Simulation summary

Formula  Case  Method  Remark  Saddle-point energy relative to the isolated reactants [eV]  Barrier height measured from the adsorbed state [eV]
amorphous SiO2 with 4.1 OH per nm²  reaction [C2F3O2]* + Mo(CO)6 → [C2F3O2]Mo(CO)5* + CO at a full inhibitor layer of CF3COOH (bound by CF3COOH + OH* → C2O2F3* + H2O; 3.4 per nm²), less one molecule per cell,, 1.45 nm² cell  optB88-vdW//r2SCAN+rVV10  not checked against measurements; an unconfirmed saddle; one patch of a glass that a learned potential made; the slab has a lower form  0.68  1.50